Calculated properties

At the DFT-r2SCAN level, Pt₆Ni₅V [Cmmm] shows a net moment of 0.37 μB/atom.

At the DFT-r2SCAN level, ZnTi [Fd-3m] shows a net moment of 0.56 μB/atom.